First-principles data

[HSE06@PBE] CsRb₃Se₆ (space group Cm), (001)-plane biaxial strain: -1.5%: calculated direct band gap = 1.487 eV
[GGA-PBE] Li₃SbTe₄ (space group Pm3̄m): mean density of states in a window of roughly ±0.2 eV centred on EF = 0.582 states/eV per atom
[PET-OMAD-S (machine-learned potential)] CdIn (space group P6̄m2): formation energy from the elements = 0.04 eV per atom
[GGA-PBEsol] HfTa₃Si₈ (space group Amm2): mean density of states in a window of roughly ±0.4 eV centred on EF = 0.423 states/eV per atom